As2B3GaNP [Cm] / LAK / mean atomic volume: 13 Å³ per atom
MoCo4Al5 [P4/mmm], -2.4% biaxial strain in the (001) plane / r2SCAN+SOC / mean atomic volume: 12 Å³ per atom
Co5Ni [Cmmm], under uniaxial strain of +0.8% in the [100] direction / SevenNet-0 (machine-learned potential) / energy relative to the unstrained structure: 0.228 meV per atom / uniaxial stress σ (positive in tension): 0.835 GPa
Ca2H2O3 [P-3m1], under uniaxial strain of -1.6% in the [11-20] direction / HSE06+BSE / 589 nm reflectivity: 8.763 % / optical constant n at 589 nm: 1.841
D022 Al3Zr / DFT-LDA / DOS near EF (about ±0.2 eV): 0.341 states/eV per atom / avg. Fermi velocity vF: 5.906 10⁵ m/s
TiCoPtAl [F-43m], +2.4% uniaxial strain along [001] / WC / magnetization M: 0.3 μB per atom
ordered InP0.4Sb0.6 [Immm] / r2SCAN meta-GGA / mean atomic volume: 25 Å³ per atom
Au2PbSn3Sr3 [P1], P1 site ordering, fraction of unlike pairs = 50% / DFT (PBEsol) / DOS near EF (about ±0.4 eV): 0.407 states/eV per atom / relative energy vs. the Cm ordering with 33% heteroatomic pairs: -5.306 meV per atom